Computed values

When Pd1 S3 Sn1 (C2/m, No. 12) is calculated with r2SCAN+rVV10 and r2SCAN, the frequency of the most intense IR-active phonon is 307 1/cm, the maximum IR mode intensity is 338 km/mol, the total infrared absorption intensity is 791 km/mol and the highest polar LO phonon frequency is 386 1/cm.
When Au2 K2 P2 Se6 (C2/m, No. 12) is calculated with r2SCAN+rVV10 and r2SCAN, the frequency of the most intense IR-active phonon is 472 1/cm, the maximum IR mode intensity is 574 km/mol, the total infrared absorption intensity is 1446 km/mol and the highest polar LO phonon frequency is 487 1/cm.
We ran r²SCAN on Cd1 Mg1 O2 (I-42d, No. 122) and found that its frequency of the most intense IR-active phonon is 468 1/cm, its maximum IR mode intensity is 688 km/mol, its total infrared absorption intensity is 2014 km/mol and its highest polar LO phonon frequency is 624 1/cm.
When CdI2-type GeI2 (P-3m1, No. 164) is calculated with r2SCAN+rVV10 and r2SCAN, the frequency of the most intense IR-active phonon is 60 1/cm, the maximum IR mode intensity is 794 km/mol, the total infrared absorption intensity is 845 km/mol and the highest polar LO phonon frequency is 188 1/cm.
When Ba2MgS3 (Pnma) is calculated with r2SCAN+rVV10 and r2SCAN, the frequency of the most intense IR-active phonon is 307 1/cm, the maximum IR mode intensity is 360 km/mol, the total infrared absorption intensity is 2223 km/mol and the highest polar LO phonon frequency is 379 1/cm.
We ran r²SCAN on beta-Pb3V2O8 and found that its frequency of the most intense IR-active phonon is 718 1/cm, its maximum IR mode intensity is 3093 km/mol, its total infrared absorption intensity is 13093 km/mol and its highest polar LO phonon frequency is 916 1/cm.
When H3 K1 Mg1 N2 (Pnma, No. 62) is calculated with r²SCAN, the frequency of the most intense IR-active phonon is 497 1/cm, the maximum IR mode intensity is 477 km/mol, the total infrared absorption intensity is 2075 km/mol and the highest polar LO phonon frequency is 3511 1/cm.
When Co3 Mn1 Se4 (P-43m, No. 215) is calculated with r2SCAN+U and PBEsol+U, the frequency of the most intense IR-active phonon is 222 1/cm, the maximum IR mode intensity is 624 km/mol, the total infrared absorption intensity is 825 km/mol and the highest polar LO phonon frequency is 270 1/cm.
We ran r2SCAN+U and HSE06 on Co1 Fe2 O12 P3 (R-3c, No. 167) and found that its frequency of the most intense IR-active phonon is 883 1/cm, its maximum IR mode intensity is 5716 km/mol, its total infrared absorption intensity is 24559 km/mol and its highest polar LO phonon frequency is 1275 1/cm.
When Cl1 Cu1 H3 O3 Zn1 (P21/m, No. 11) is calculated with r2SCAN+rVV10 and HSE06, the frequency of the most intense IR-active phonon is 3659 1/cm, the maximum IR mode intensity is 1094 km/mol, the total infrared absorption intensity is 4224 km/mol and the highest polar LO phonon frequency is 3695 1/cm.
We ran r²SCAN on Au2 Ba1 O2 (I41/amd, No. 141) and found that its frequency of the most intense IR-active phonon is 515 1/cm, its maximum IR mode intensity is 750 km/mol, its total infrared absorption intensity is 1912 km/mol and its highest polar LO phonon frequency is 581 1/cm.
When Si (C2/m, No. 12) is calculated with r²SCAN, the frequency of the most intense IR-active phonon is 384 1/cm, the maximum IR mode intensity is 5.12 km/mol, the total infrared absorption intensity is 11.4 km/mol and the highest polar LO phonon frequency is 500 1/cm. Experiment gives Si (diamond, Fd-3m) a zone-centre LO phonon of 519 cm⁻¹ (300 K).
When Ge2SiSe6 (C2/c) is calculated with r2SCAN+rVV10 and r2SCAN, the frequency of the most intense IR-active phonon is 245 1/cm, the maximum IR mode intensity is 436 km/mol, the total infrared absorption intensity is 2226 km/mol and the highest polar LO phonon frequency is 481 1/cm.
When Cs2 H4 O20 P6 U3 (C2/m, No. 12) is calculated with r2SCAN+U and HSE06, the frequency of the most intense IR-active phonon is 986 1/cm, the maximum IR mode intensity is 3855 km/mol, the total infrared absorption intensity is 28660 km/mol and the highest polar LO phonon frequency is 2472 1/cm.
When KCu2VSe4 (Ama2) is calculated with r²SCAN, the frequency of the most intense IR-active phonon is 374 1/cm, the maximum IR mode intensity is 155 km/mol, the total infrared absorption intensity is 614 km/mol and the highest polar LO phonon frequency is 382 1/cm.
When O6 Sr1 Ta2 (Pnma, No. 62) is calculated with r²SCAN, the frequency of the most intense IR-active phonon is 553 1/cm, the maximum IR mode intensity is 1816 km/mol, the total infrared absorption intensity is 13594 km/mol and the highest polar LO phonon frequency is 900 1/cm.
When Co2 O7 V2 (P21/c, No. 14) is calculated with r2SCAN+U and HSE06, the frequency of the most intense IR-active phonon is 789 1/cm, the maximum IR mode intensity is 2048 km/mol, the total infrared absorption intensity is 9321 km/mol and the highest polar LO phonon frequency is 986 1/cm.
We ran r2SCAN+U and PBEsol+U on Mo1 Nb2 O6 (P2/c, No. 13) and found that its frequency of the most intense IR-active phonon is 489 1/cm, its maximum IR mode intensity is 1896 km/mol, its total infrared absorption intensity is 11564 km/mol and its highest polar LO phonon frequency is 733 1/cm.
When Cs4B9S9 (P-1) is calculated with r²SCAN, the frequency of the most intense IR-active phonon is 927 1/cm, the maximum IR mode intensity is 998 km/mol, the total infrared absorption intensity is 4530 km/mol and the highest polar LO phonon frequency is 1014 1/cm.
When Cl2 Cs1 Hg1 N1 O3 (P63/mmc, No. 194) is calculated with r²SCAN, the frequency of the most intense IR-active phonon is 1349 1/cm, the maximum IR mode intensity is 1709 km/mol, the total infrared absorption intensity is 2083 km/mol and the highest polar LO phonon frequency is 1383 1/cm.
We ran r²SCAN on Hg1 S2 Zn1 (P-4m2, No. 115) and found that its frequency of the most intense IR-active phonon is 210 1/cm, its maximum IR mode intensity is 746 km/mol, its total infrared absorption intensity is 1322 km/mol and its highest polar LO phonon frequency is 307 1/cm.
We ran r2SCAN and PBEsol+U on Zn2AlCr3Se8 (R-3m) and found that its frequency of the most intense IR-active phonon is 267 1/cm, its maximum IR mode intensity is 1234 km/mol, its total infrared absorption intensity is 3180 km/mol and its highest polar LO phonon frequency is 345 1/cm.
When RbY(TeO3)2 (Pnma) is calculated with r²SCAN, the frequency of the most intense IR-active phonon is 690 1/cm, the maximum IR mode intensity is 1832 km/mol, the total infrared absorption intensity is 5853 km/mol and the highest polar LO phonon frequency is 822 1/cm.
We ran r2SCAN+rVV10 and r2SCAN on alpha-BeCl2 (Ibam, No. 72) and found that its frequency of the most intense IR-active phonon is 490 1/cm, its maximum IR mode intensity is 624 km/mol, its total infrared absorption intensity is 1079 km/mol and its highest polar LO phonon frequency is 653 1/cm.